Simulation summary

Crystal	Space group	Case	Method	Result	experiment
RuSrO<sub>3</sub>	P6<sub>3</sub>/mmc	-	LDA	magnetization M 0.00 μ_B/atom	RuSrO3 (GdFeO3-type orthorhombic perovskite, Pnma): saturation moment per atom 0.32 μB (approximate)
ordered CrW<sub>0.5</sub>Mo<sub>0.5</sub>N<sub>2</sub> (11-20)	P-6m2	4.2 Å film	HSE06	D(E) averaged from about 0.2 eV below to about 0.2 eV above E<sub>F</sub> 0.333 states/eV per atom	-